Simulation summary

monoclinic Cd1 Cu2 Ge1 S3 Se1 (Cm)
functional: GGA-PBEsol
modulus of rigidity (Hill average): 28.06 GPa
Hill-averaged Young's modulus: 75.00 GPa
Poisson's ratio (Hill): 0.337
longitudinal sound velocity vl (polycrystalline): 4.758 km/s
transverse acoustic velocity vT in polycrystalline form: 2.362 km/s

hexagonal Al3 Co1 Sc2 (P63/mmc), (10-10) slab, 4.5 Å thick
functional: MACE-MPA-0 (machine-learned potential)
specific surface energy: 1.38 J m⁻²

InGaZnO4 (Cmcm), Pb substituting for Ga, 1 in 4
functional: HSE
theoretical energy gap between occupied and unoccupied states: 0.000 eV

CoZnSn (Ama2), (100) surface, 10.3 Å film
functional: TM
remark: doubtful: it includes the strain energy of another functional's geometry
specific surface energy: 1.46 J m⁻²